Compound  Space group  Case  Method  Workfunction [eV]
orthorhombic MnFe2Al2  Cmmm  (100)-oriented surface  r²SCAN  4.64
tetragonal RuRhGe3  P-4c2  (112)-oriented surface  r²SCAN  4.60
hexagonal SrCo2Al9  P6/mmm  (20-21)-oriented surface, no spin  r²SCAN  4.19
ErPt2Ga  P63/mmc  (10-16) surface  r²SCAN  3.69
cubic Ti2B  Fm-3m  (111)-oriented surface  r²SCAN  2.67
monoclinic Ti3Al7  C2/m  (401)-oriented surface  PBEsol  4.45
tetragonal MgAu2  I4/mmm  (211)-oriented surface  r²SCAN  4.10
hexagonal Cs2Ba  P6_3/mmc  (10-10)-oriented surface  r2SCAN+rVV10  2.12
CsIrPtSi2  I-4m2  (001) surface  r²SCAN  1.23
tetragonal titanium diantimonide (TiSb2)  I4/mcm  (112)-oriented surface  r2SCAN+rVV10  4.51
rhombohedral Nb6Ni16Ge3As4  R-3m  (01-12)-oriented surface, no spin  r²SCAN  4.93
hexagonal Ca2Th3Ge3C  P6_3/mcm  (0001)-oriented surface  r²SCAN  2.75
tetragonal PtCu2Zn  P4/mmm  (212)-oriented surface  r2SCAN+rVV10  4.71
tetragonal YNi2Si2  I4/mmm  (112)-oriented surface, no spin  r²SCAN  4.30
tetragonal NiGa2  I4/mmm  (211)-oriented surface, no spin  r²SCAN  4.57
hexagonal Hf2SbN  P6_3/mmc  (0001)-oriented surface  r²SCAN  5.23
tetragonal Nb4BS4  I4/mcm  (110)-oriented surface  r²SCAN  5.66
TiTaB3  Cmcm  (111) surface  r²SCAN  4.27
orthorhombic CuAu  Pmma  (011)-oriented surface  r²SCAN  4.90
hexagonal CsTi3Bi5  P6/mmm  (0001)-oriented surface  r2SCAN+rVV10  2.40
orthorhombic VW  Imma  (114)-oriented surface  r²SCAN  4.40
AsTe  Fm-3m  (100) surface  r2SCAN+rVV10  4.42
orthorhombic Fe4AlB4  Immm  (010)-oriented surface  r²SCAN  4.35
trigonal Ti3C  P-3m1  (10-16)-oriented surface  PBEsol  3.54